DFT results

[r2SCAN meta-GGA] InGaZnO₄ (amorphous, quench rate = 270 K/ps), In atom (bonded to 5 O; to 6 O without the defect; 2.39 Å from the defect) at an O vacancy (charge 0; the missing O was bonded to 3 In and 1 Ga; nearest metals In at 1.5 Å, In at 2.1 Å, In at 2.4 Å, Ga at 2.8 Å and In at 3.7 Å) (remark: not checked against measurements; a learned potential made the glass; with the core hole its sign may differ): initial-state In 1s core-level binding energy shift relative to the In average in the defect-free film = 0.04 eV, change in the atom's initial-state In 1s binding energy on introducing the defect = 0.36 eV
[r2SCAN meta-GGA] amorphous In-Ga-Zn-O (In:Ga:Zn = 4:2:3), In atom (bonded to 5 O; to 6 O without the defect; 3.95 Å from the defect) at interstitial H (charge -1; as H on metal; nearest metals Zn at 1.6 Å, Zn at 2.0 Å, Ga at 2.5 Å, In at 3.2 Å and In at 3.2 Å) (remark: not checked against measurements; a learned potential made the glass; usually not the lowest form at this charge; without the cell's charged background, about 0.2 eV higher per unit of positive charge; with the core hole its sign may differ): initial-state In 1s core-level binding energy shift relative to the In average in the defect-free film = -0.02 eV, change in the atom's initial-state In 1s binding energy on introducing the defect = -0.04 eV